Calculated properties

## Sc2Te2Se [Cc]
HSE06 results
min. Sc–1NN distance: 2.708 angstrom
longest Sc–neighbour distance in the first coordination sphere: 3.044 angstrom

## discandium trisulfide [C2/m]
r²SCAN results
min. Sc–1NN distance: 2.457 angstrom
longest Sc–neighbour distance in the first coordination sphere: 2.735 angstrom